DFT results

compound, case, theory, remark, ⁷¹Ga quadrupole coupling constant (C_Q) [MHz], quadrupolar asymmetry
a-Ga-Zn-O (cation ratio Ga:Zn = 5:1), "Ga atom (bonded to 5 O; 3.39 Å from the defect) at an O vacancy with two H 2.7 and 4.2 Å away (charge +2; as one H on metal and a hydroxyl; the missing O was bonded to 3 Ga; the metals nearest to the vacant site are Ga at 2.0 Å, Ga at 2.1 Å, Ga at 2.4 Å, Ga at 2.8 Å and Ga at 3.4 Å)", DFT-r2SCAN, such values missed their lab check; a learned potential made the glass, -13.6, 0.79